MnTiBaP2O (Pmmm, orthorhombic), on the lattice of BaTiMnAs2O by PBEsol (remark: without LO-TO splitting) -> ω_max(Γ) 487 cm^-1
Sr-Cu compound SrCu2 (I41/amd, tetragonal) by PBEsol -> ρλ product along [001] 11.01 10⁻¹⁶ Ω m²
Ga2NSb (Pmc21), at 8 GPa by SOGGA -> electronic density of states near the Fermi level (within about 0.2 eV) 0.234 states/eV per atom
Co-Ni-Cd compound CoNiCd2 (P4/mmm, tetragonal) by LDA -> electronic density of states near the Fermi level (within about 0.2 eV) 0.818 states/eV per atom, mean carrier speed at the Fermi energy 2.489 10⁵ m/s